Computed values

formula & case & theory & remark & result \\
\hline
substrate-free HfO$_2$ film 3 cation layers thick, cut parallel to the (210) plane of the antipolar Pbca crystal & indices defined for lattice constants 10.0, 5.2, 5.0 Å, nothing adsorbed & r²SCAN+rVV10 & not checked against measurements; it may have no barrier to the lower form; only metastable; the k-mesh can miss a band edge & IP (surface with the higher vacuum level) 5.22 eV; ionization energy of the surface with the lower vacuum level 5.19 eV; χ (face with higher E$_{vac}$) 1.91 eV; electron affinity (E$_{vac}$ − E$_C$), lower-E$_{vac}$ surface 1.88 eV; computed band gap E$_g$ (counting any surface states) 3.31 eV \\
freestanding ($\bar{1}$11)-oriented monoclinic ZrO$_2$ (P21/c) thin film with a thickness of 5 cation layers & biaxial strain ε = -1.5%, bare surfaces & one-shot HSE06 on r²SCAN+rVV10 orbitals and geometries & this method missed its lab check; the k-mesh can miss a band edge & depth of the bulk valence band maximum below the average of the two surface vacuum levels 8.05 eV \\